First-principles data

VAlO₄ in Pnc2 was studied in DFT (r2SCAN), where its splitting of the top two valence bands equals 0.04 eV.

Within DFT (r2SCAN), Pr₄K₅Si₄O₁₆F in I4̄ is found to have a splitting of the top two valence bands of 0.00 eV.

Within r2SCAN+rVV10, CdS in P4₂/mnm is found to have a splitting of the top two valence bands of 0.00 eV.

Within r2SCAN+rVV10, C₂H₄LiN₅O₆ in C2/c is found to have a splitting of the top two valence bands of 0.04 eV.

Within r2SCAN+rVV10, C₁₂H₁₁ClN₄O₂Pd in C2/m is found to have a splitting of the top two valence bands of 0.56 eV.

Bi₂InKCs₂ in Ibam was studied in r2SCAN+rVV10, where its splitting of the top two valence bands equals 0.03 eV.

Within DFT (r2SCAN), Cd₂TlSbO₆ in R3 is found to have a splitting of the top two valence bands of 0.00 eV.

CaTl₃Rb₃Br₈ in R3̄m was studied in r2SCAN+rVV10, where its splitting of the top two valence bands equals 0.00 eV.

Within r2SCAN+rVV10, C₆H₁₃ClN₂ in Cmc2₁ is found to have a splitting of the top two valence bands of 0.00 eV.

HfTe₆Cl₆ in Pbcm was studied in r2SCAN+rVV10, where its splitting of the top two valence bands equals 0.00 eV.

Within r2SCAN+rVV10, C₄H₁₆As₂N₂O₈ in P2₁/c is found to have a splitting of the top two valence bands of 0.00 eV.

V₃Nb₂Ag₁₅S₂₀ in P4̄2m was studied in r2SCAN+rVV10, where its splitting of the top two valence bands equals 0.00 eV.

Within DFT (r2SCAN), Pd₂GeO₆ in Pnnm is found to have a splitting of the top two valence bands of 0.00 eV.

H₂SeO₃ in P2₁2₁2₁ was studied in r2SCAN+rVV10, where its splitting of the top two valence bands equals 0.00 eV.

C6H16GaNO in P21 was studied in r2SCAN+rVV10, where its splitting of the top two valence bands equals 0.00 eV.

Within r2SCAN+rVV10, K3YBi2Te6 in C2/m is found to have a splitting of the top two valence bands of 0.01 eV.

Bi2GeO5 in Cm was studied in DFT (r2SCAN), where its splitting of the top two valence bands equals 0.30 eV.

Within DFT (r2SCAN), TbNaSi₂O₆ in P1̄ is found to have a splitting of the top two valence bands of 0.01 eV.

HfCaRb₂Te₄ in P2/m was studied in r2SCAN+rVV10, where its splitting of the top two valence bands equals 0.17 eV.

Within r2SCAN+rVV10, ScRbGeS₃ in P2₁/m is found to have a splitting of the top two valence bands of 0.93 eV.

Ca₂P₂O₇ in P2₁/c was studied in DFT (r2SCAN), where its splitting of the top two valence bands equals 0.00 eV.

Within r2SCAN+rVV10, C₉H₁₆N₂O₄S in P2₁ is found to have a splitting of the top two valence bands of 0.00 eV.

Within DFT (r2SCAN), PbCsPO₄ in Pnma is found to have a splitting of the top two valence bands of 0.00 eV.

Tm₅As₂O₁₀Cl in C2/m was studied in DFT (r2SCAN), where its splitting of the top two valence bands equals 0.60 eV.